First-principles data

Formula, Space group, measured, Theory, Result
orthorhombic bismuth oxysulphide, Pnnm, -, r2SCAN, highest mode slope 1.7 cm-1/GPa; highest mode Gruneisen parameter 0.16; bulk modulus 54 GPa
chalcopyrite copper thiogallate, I-42d, bulk modulus 94 GPa (chalcopyrite), r2SCAN, highest mode slope 6.2 cm-1/GPa; highest mode Gruneisen parameter 1.47; least Gruneisen parameter of modes from 50 cm-1 0.0; bulk modulus 86 GPa
cubic ZnMn2S4, Fd-3m, -, r2SCAN, highest mode slope 7.4 cm-1/GPa; highest mode Gruneisen parameter 1.66; least Gruneisen parameter of modes from 50 cm-1 -0.7; bulk modulus 83 GPa
As2Se3, P-3m1, "As2Se3 (amorphous): bulk modulus 14.37 GPa (298 K, adiabatic)", r2SCAN+rVV10, highest mode slope 3.0 cm-1/GPa; highest mode Gruneisen parameter 0.43; least Gruneisen parameter of modes from 50 cm-1 0.4; bulk modulus 36 GPa